DFT results

We ran r2SCAN+U on NiTcF6 (space group P-31c) and found that its formation energy per atom is -2.42 eV per atom.